Calculated properties

When a surface Ru atom (bonded to 9 Ru, and to Si of the adsorbate; level with the adsorbate-free surface's top heavy atom) beside reacted SiMe3Cl (split into C3H9Si (on Ru) and Cl (on Ru)) on pristine Ru(0001) (coverage = 0.99/nm2) is calculated with r2SCAN on r2SCAN+rVV10 geometries (remark: other products may be lower), the ground-state q_Bader(Ru) is -0.22 e and the Bader charge on core-ionised Ru, counting the hole's positive charge is -0.49 e.